Simulation summary

r2SCAN+U predicts that LiYVO₄ (Pnma, #62) has a density of 3.91 g/cm³ and an energy above competing phases of 91 meV/atom. r2SCAN meta-GGA predicts that NiPdAs (P-62m, #189) has a density of 9.64 g/cm³, a cohesive energy of 4.18 eV/atom and a states at Fermi level of 0.63 per eV per atom. Experiment gives NiPdAs (majakite) a density of 10.42 g/cm³ (X-ray density). r2SCAN meta-GGA gives EuTa₄C₂N₃ (P6₃mc, #186) a density of 13.45 g/cm³, an energy above competing phases of 62 meV/atom, a cohesive energy of 7.40 eV/atom and a states at Fermi level of 0.25 per eV per atom. DFT (PBE) gives TaCuAl (Cmcm, #63) a density of 10.29 g/cm³, an energy above competing phases of -47 meV/atom and a states at Fermi level of 0.53 per eV per atom.